{"formula": "tetragonal HfZrMo", "sg": "I4mm", "xc": "r²SCAN", "average atomic basin volume of hafnium from Bader analysis [Å³]": 18.8, "average atomic basin volume of zirconium from Bader analysis [Å³]": 17.6, "average atomic basin volume of molybdenum from Bader analysis [Å³]": 24.1}
{"formula": "BaRhAl", "sg": "Pnma", "xc": "r²SCAN", "450 nm reflectance [%]": 51, "550 nm reflectance [%]": 54, "633 nm reflectance [%]": 54, "650 nm reflectance [%]": 53}
{"formula": "triclinic C11H17NO3", "sg": "P1", "xc": "r²SCAN+rVV10", "bulk modulus K [GPa]": 11}
{"formula": "tetragonal Tb5Tl3", "sg": "I4/mcm", "xc": "r²SCAN", "real dielectric function ε1(633 nm)": -2.6, "optical dielectric constant (imaginary part, 633 nm)": 11}
{"formula": "orthorhombic PtAu2Al6", "sg": "Immm", "xc": "r²SCAN", "elastic constant C44 [GPa]": 51.4, "elastic constant C55 [GPa]": 31.2, "elastic constant C66 [GPa]": 52.9}
{"formula": "CsRbPdF6", "sg": "P3m1", "xc": "r²SCAN", "V/N [Å^3/atom]": 17.5}
{"formula": "trigonal Sr2AuIn6", "sg": "P-3m1", "xc": "r²SCAN", "remark": "metallic, and in good metals electrons carry most of the heat", "bulk modulus divided by modulus of rigidity": 2.99, "P-wave velocity VP [km/s]": 3.05, "transverse elastic wave velocity vt [km/s]": 1.46, "average speed of sound [km/s]": 1.65, "Debye temperature (ΘD) [K]": 164, "minimum phonon thermal conductivity [W/(m·K)]": 0.37}
{"formula": "Mg2SnBi", "sg": "P4/mmm", "case": "119Sn Mössbauer spectrum", "xc": "r²SCAN+rVV10", "Sn Mössbauer isomer shift with respect to CaSnO3 or SnO2 [mm/s]": 2.59, "Mössbauer quadrupole splitting of tin [mm/s]": 0.69, "zz component of the Sn electric-field-gradient tensor in its principal axis system [×10²¹ V/m²]": -8.30, "electric field gradient asymmetry η at the tin nucleus": 0.00}
{"formula": "mullite-type BiMn2O5", "xc": "r²SCAN+U", "bulk modulus divided by modulus of rigidity": 2.02, "P-wave velocity VP [km/s]": 5.84, "transverse elastic wave velocity vt [km/s]": 3.19, "average speed of sound [km/s]": 3.56, "Debye temperature (ΘD) [K]": 467, "minimum phonon thermal conductivity [W/(m·K)]": 1.3}
{"formula": "tetragonal La5PTe4", "sg": "I4/mmm", "xc": "r²SCAN+rVV10", "avg. Im ε_inter for λ from 800 to 2500 nm": 8.4}
{"formula": "monoclinic LiNbO3", "sg": "C2/c", "xc": "HSE06", "calculated energy gap [eV]": 5.17, "experiment": "LiNbO3 (R3c): optical gap 3.78 eV (single crystal, indirect, non-reduced crystal, optical absorption)"}
{"formula": "monoclinic Ca3Pd4Bi2", "sg": "C2/m", "xc": "r²SCAN", "C_abs/V of a small sphere in water (400–700 nm) [μm²/μm³]": 21, "C_abs/V of a small sphere in water (700–1350 nm) [μm²/μm³]": 5.2}
{"formula": "CaMg2VF8", "sg": "Cmmm", "xc": "r²SCAN+U", "⟨q_Bader⟩(Ca) [e]": 1.67, "⟨q_Bader⟩(Mg) [e]": 1.80, "⟨q_Bader⟩(V) [e]": 1.63, "⟨q_Bader⟩(F) [e]": -0.86}
{"formula": "orthorhombic LaZn", "sg": "Cmcm", "xc": "r²SCAN", "number of 5d electrons per lanthanum atom in filled states": 2.6, "DOS-weighted average of E − EF over occupied La 5d states [eV]": -1.30, "number of 4f electrons per lanthanum atom in filled states": 0.1, "DOS-weighted average of E − EF over occupied La 4f states [eV]": -0.87, "number of 3d electrons per zinc atom in filled states": 9.9, "DOS-weighted average of E − EF over occupied Zn 3d states [eV]": -7.18}
{"formula": "tetragonal Ba3Bi2", "sg": "I-42d", "xc": "r²SCAN+rVV10", "electron effective mass [m₀]": 0.23}
{"formula": "orthorhombic La4GeSiSe2", "sg": "Imma", "xc": "r²SCAN+rVV10", "ωp [eV]": 0.81, "rms band velocity at the Fermi level [×10⁵ m/s]": 2.28, "ρλ [×10⁻¹⁶ Ω m²]": 195}
{"formula": "hexagonal Mg6RhSn2", "sg": "P-62m", "xc": "r²SCAN", "DOS at EF [per eV per atom]": 0.37}
{"formula": "C16H18OS", "sg": "P-1", "xc": "r²SCAN+rVV10", "density of states effective mass for electrons [m₀]": 3.6, "effective density of states in the conduction band at room temperature [cm^-3]": 1.7e+20, "energy separation between the two lowest conduction bands [eV]": 0.00, "effective mass of holes [m₀]": 15, "mdh* [m₀]": 7.6, "Nv at room temperature [cm^-3]": 5.2e+20}
{"formula": "Co2Zn11", "sg": "I-43m", "xc": "r²SCAN", "450 nm reflectance [%]": 61, "550 nm reflectance [%]": 59, "633 nm reflectance [%]": 60, "650 nm reflectance [%]": 60}
{"formula": "monoclinic BaPd2Sb2", "sg": "P21/m", "xc": "r²SCAN+rVV10", "ωp [eV]": 3.89, "rms band velocity at the Fermi level [×10⁵ m/s]": 5.28, "ρλ [×10⁻¹⁶ Ω m²]": 19.0, "ħω_p,min [eV]": 1.85, "max. plasma freq. [eV]": 4.60, "resistivity–mean free path product along the best axis [×10⁻¹⁶ Ω m²]": 14.0}
{"formula": "CrFe2Ni", "sg": "I-4m2", "xc": "r²SCAN", "volume scaling exponent of the magnetic moment": 1.07, "K [GPa]": 155}
{"formula": "La3AlGe3", "sg": "Imm2", "xc": "r²SCAN", "heat of formation [eV/atom]": -0.85}
{"formula": "Mn2PtN", "sg": "Pmmn", "xc": "r²SCAN", "nearest-neighbour bond length d(Mn–N) [angstrom]": 2.01, "nearest-neighbour bond length d(Mn–Pt) [angstrom]": 2.70}
{"formula": "orthorhombic Sr2NiPtAl4", "sg": "Amm2", "xc": "r²SCAN", "shear elastic modulus [GPa]": 39.7, "Young's modulus [GPa]": 98.2, "Poisson coefficient": 0.24, "density ρ [g cm⁻³]": 5.15, "K [GPa]": 59.9, "elastic anisotropy index Aᵁ": 0.69}